Computed values

1. Sr2MgBiP (space group Cmc21): PBEsol+D3(BJ) (remark: doubtful: it includes the strain energy of another functional's geometry) enthalpy of mixing ΔH$_{mix}$ from the Cmc21 end members Sr$_{2}$MgBi$_{2}$ and Sr$_{2}$MgP$_{2}$ 7.175 meV/atom